First-principles data

Crystal, Symmetry, Case, Functional, Remark, Defect formation enthalpy ΔH_f [eV]
RbBiTe2, P63/mmc, "neutral Bi vacancy, 32-atom cell, from the pure elements", PET-MAD-S 1.6 (machine-learned potential), -, 3.3
PdTeSe, P3m1, "neutral Pd vacancy, 27-atom cell, from the pure elements", DFT-PBEsol, -, 1.6
rhombohedral In4TeSe2S, R3m, "neutral vacant In site (site 3 of 4), 32-atom supercell, referenced to the pure elements", MACE-MPA-0 (machine-learned potential), doubtful: it includes the strain energy of another functional's geometry, 1.6
hexagonal Ti4HgPbC2, P-6m2, "neutral Hg-on-Pb antisite, 32-atom supercell, referenced to the pure elements", r2SCAN+SOC, doubtful: it includes the strain energy of another functional's geometry, -0.5
hexagonal BN, P-6m2, "neutral vacant N site (site 2 of 2), B-rich limit, 48-atom supercell", PET-OMat-S (machine-learned potential), doubtful: it includes the strain energy of another functional's geometry, 4.5
monoclinic YSc3InN5, Cm, "neutral interstitial Li, 30-atom supercell, referenced to the pure elements", DFT-PBEsol, -, 2.0
CSi3, P-4m2, "neutral Si vacancy (next to 2 C), 32-atom cell, Si-rich", PET-OMAD-S (machine-learned potential), -, 1.0
CuAl3, C2/m, "neutral Al-on-Cu antisite, 48-atom cell, Cu-rich", vdW-DF-cx, doubtful: it includes the strain energy of another functional's geometry, 0.3
rhombohedral Al2O3, R-3, "neutral vacant Al site (site 1 of 3), O-rich limit, 70-atom supercell", DFT-PBEsol, -, 4.9
trigonal SnPtS2Se2, P3m1, "neutral interstitial O, 24-atom supercell, referenced to the pure elements", r2SCAN+D3(BJ), -, -0.8
monoclinic ordered Si1.5Ge1.5N4, Pm, "neutral vacant N site (site 5 of 8), 28-atom supercell, referenced to the pure elements", DFT-PBEsol, -, 2.7
orthorhombic CaAg, Cmcm, "neutral vacant Ca site, Ca-rich limit, 24-atom supercell", DFT-PBE, -, 1.9
C15 ZrV2, Fd-3m, "neutral vanadium-on-Zr antisite, V-rich limit, 24-atom supercell", r2SCAN+rVV10, -, 0.6
trigonal Sn3CGe2, P3m1, "neutral vacant Sn site (next to 1 C), 24-atom supercell, referenced to the pure elements", vdW-DF-C09, doubtful: it includes the strain energy of another functional's geometry, 1.1
trigonal In2GaB3N3P3, P31m, "neutral Ga-on-In antisite, 36-atom supercell, referenced to the pure elements", DFT-PBE, -, -0.9
ZrSiTe, P4/nmm, "neutral Si vacancy, 24-atom cell, from the pure elements", SCAN, doubtful: it includes the strain energy of another functional's geometry, 2.2
rhombohedral GeBiSbTe4, R3m, "neutral vacant Te site (next to 3 Ge and 3 Sb), 28-atom supercell, referenced to the pure elements", DFT (LDA), doubtful: it includes the strain energy of another functional's geometry, 2.3
monoclinic GeSi5C5Sn, Cm, "neutral vacant Si site (site 4 of 5), 36-atom supercell, referenced to the pure elements", PET-MAD-S 1.6 (machine-learned potential), -, 0.6
monoclinic Ca2AuN, P21/m, "neutral interstitial O, 32-atom supercell, referenced to the pure elements", vdW-DF-C09, doubtful: it includes the strain energy of another functional's geometry, -3.4
orthorhombic MoReS2Te2, Imm2, "neutral native Re interstitial, 24-atom supercell, referenced to the pure elements", DFT (r2SCAN), -, 3.5
Pb3SiC2, -, "neutral Si-on-Pb antisite (next to 1 Si) in a sheet, 24-atom supercell, referenced to the pure elements", DFT-PBE, doubtful: it includes the strain energy of another functional's geometry, 0.8
rhombohedral Mg2GeSiO6, R3, "neutral Mg-on-Ge antisite, 40-atom supercell, referenced to the pure elements", MACE-MPA-0 (machine-learned potential), -, 1.3
ScTaFeCo, P4mm, "neutral Sc vacancy, 32-atom cell, from the pure elements", SevenNet-l3i5 (machine-learned potential), -, 2.9
HfTiC2, R-3m, "neutral O interstitial, 28-atom cell, from the pure elements", DFT-PBEsol, -, 1.1